1. aqueous [Ta(O2)2(OH)3]²⁻, pentagonal bipyramidal, singlet, ligand bound by 4 O; ligand, in any protonation state: peroxide: B3LYP-D4/C-PCM with 12 explicit outer waters mean bond length from Ta to the ligand's O 2.024 Å, mean bond length from Ta to hydroxide 2.035 Å, number of hydrogen bonds donated to the outer waters 2, number of hydrogen bonds accepted from the outer waters 9